Calculated properties

With ωB97X-D3(BJ), we obtain for gaseous HfF(NH2)⁻ (doublet, anion of: amidofluorohafnium) a d(Hf–F) of 1.970 Å, a d(Hf–N) of 2.076 Å and a fluorine–hafnium–nitrogen angle of 142 deg.

With ωB97X-D3(BJ), we obtain for a ligand-exchange intermediate for HfF4(g) + AlH3(g) → HfHF3(g) + AlH2F(g) (singlet, with both the old and the new bonds) a r(Hf–F) of the scissile bond of 2.09 Å, a Mayer bond order of the Hf–F bond broken in the reaction of 0.50, a r(Al–H) of the scissile bond of 1.69 Å, a Mayer bond order of the Al–H bond broken in the reaction of 0.53, a Hf-H bond distance (bond that forms during the reaction) of 2.07 Å and a Mayer bond order of the Hf–H bond formed in the reaction of 0.41.

With ωB97X-D3(BJ), we obtain for the gas-phase reaction HfCl4 + SiF(OSiH3)3 → HfCl3F + SiCl(OSiH3)3 (second reactant: a molecular model of a fluoride; surface modeled: silica) a length of the newly formed Hf–F bond in the first product of 1.89 Å, a MBO(Hf–F) for the new bond in the first product of 1.05, a q_Hf (Hirshfeld, product 1) of 0.76 e, a distance between the newly bonded Si and Cl atoms in the second product of 2.06 Å, a Mayer bond order (MBO) of the newly formed Si–Cl bond in the second product of 1.12 and a q(Si) (Hirshfeld, reaction site, second product) of 0.57 e.